At the DFT (PBEsol) level, half-Heusler BiCoHf shows a static dielectric constant of 27.9.
According to r2SCAN+D3(BJ)-ATM, HfTiSi2S8 [I-4m2] (remark: doubtful) has a static dielectric constant of 17.4.
According to DFT (r2SCAN), ScLuAs2O8 [I-4m2, tetragonal] (+4.5% shear, axes [001] and [100]) has a static dielectric constant of 11.7.
According to DFT (PBEsol), ordered Cs1.5Rb0.5S [P-4m2, tetragonal] (under 0.5 GPa) has a static dielectric constant of 6.8.